| Crystal | Symmetry | System | Functional | Remark | ΔHf [eV atom⁻¹] |
|---|---|---|---|---|---|
| MgSi8Ti11 | P4/m | - | LDA | doubtful: it includes the strain energy of another functional's geometry | -0.74 |
| Ca2FeO6Sn | P4/mmm | - | PBEsol | - | -2.09 |
| spinel MnO4Rh2 | - | - | r²SCAN | doubtful | -1.28 |
| Fe2MnPt3 | P4/mmm | - | WC | doubtful: it includes the strain energy of another functional's geometry | -0.18 |
| IrNi2 | I4/mcm | - | PET-OMat-S (machine-learned potential) | - | 0.37 |
| AgS2Ti | R3m | - | r²SCAN | - | -1.02 |
| α-Bi2Pd | - | starting from the C2/m structure | r2SCAN+D3(BJ) | - | -0.21 |
| CdH6Pt | R-3 | - | SevenNet-l3i5 (machine-learned potential) | - | 0.08 |
| AsCaMn2P | P3m1 | - | MACE-MPA-0 (machine-learned potential) | - | -0.61 |
| Ge2Sc2Te5 | P-3m1 | - | PET-MAD-S 1.6 (machine-learned potential) | doubtful: it includes the strain energy of another functional's geometry | -0.77 |
| Bi2NbO8Ta | Pm | - | SevenNet-0 (machine-learned potential) | - | -2.01 |
| GaSe | - | isolated sheet | LAK | - | -0.69 |